Simulation summary

ZnMnSi2O6 in C2/c, #15 by r²SCAN => net spin moment 0.00 μ_B/atom
GeGa2Te4 in R-3m, #166 by DFT-LDA => compression modulus 40 GPa
Janus SnSSe in P3m1, #156 by PBE+D3(BJ) => isotropic shear modulus μ (Hill approximation) 21.63 GPa, VRH Young's modulus 53.95 GPa, elastic stiffness c11 114.5 GPa, elastic stiffness c12 30.95 GPa, elastic stiffness c13 15.86 GPa
CuSbC2O6 in R-3 by GGA-PBEsol => crystal density 4.586 g cm⁻³, mean distance to the closest neighbouring atom 1.491 Å, a-axis lattice constant 4.884 Å, unit cell dimension c 16.06 Å, avg. NN distance at the Sb site (6 neighbors) 2.324 Å
ordered GaP0.5Sb0.5 in P3m1, #156, at 3 GPa by DFT-LDA => volume per atom 22.6 Å³ per atom
VW2ZrSi4 in Pm, #6 by AM05 => N(E) within ~0.2 eV of EF 0.709 states/eV per atom, DOS spin polarization near EF -7.32 %, maximum local spin moment 0.377 Bohr magnetons
Li2F in P-3m1, #164 by GGA-PBE => crystal density 1.485 g cm⁻³, mean distance to the closest neighbouring atom 2.043 Å, a-axis lattice constant 2.894 Å, unit cell dimension c 5.069 Å, avg. NN distance at the Li site (3 neighbors) 2.043 Å
CrCuSeTe in P3m1, -0.8% uniaxial strain along [0001] by DFT-LDA => net spin moment 0.76 μ_B/atom
pseudobrookite Ti2MgO5, +2.25% shear strain between [010] and [001] by DFT-LDA => calculated band gap Eg 2.76 eV; vs lab value: unstrained Ti2MgO5 (Cmcm): band gap = 3.6 eV (298 K)
macedonite (TiPbO3), -3.6% biaxial strain in the (001) plane by GGA-PBEsol (remark: without LO-TO splitting) => highest-frequency Γ mode without LO–TO splitting 739 cm^-1; vs lab value: unstrained TiPbO3 (tetragonal, P4mm): highest zone-centre phonon = 794 cm⁻¹ (single crystal, A1(LO3) mode, Raman)
hexagonal La2O3, +1.5% biaxial strain in the (10-10) plane by GW (G₀W₀@PBE) => calculated band gap Eg 5.62 eV; vs lab value: unstrained La2O3 (P-3m1): band gap = 6.0 eV (approximate)
SnSi2CGe2 in P3m1, #156, +2% biaxial strain in the (0001) plane by HSE => calculated band gap Eg 0.00 eV
Zn5MgO6 in P31m, #157, -2.25% biaxial strain in the (0001) plane by GLLB-SC => calculated band gap Eg 2.86 eV
ordered Zr0.8Hf0.2O2 in R-3m, #166, -1% biaxial strain in the (0001) plane by GGA-PBEsol => me* 0.82 m_0
ordered Sn0.5Ge0.5O2 in Cmmm, #65 by PBEsol+D3(BJ) => volume per atom 10.9 Å³ per atom
NbYO4 in P-4m2, #115 by GGA-PBE (remark: doubtful) => me* 0.61 m_0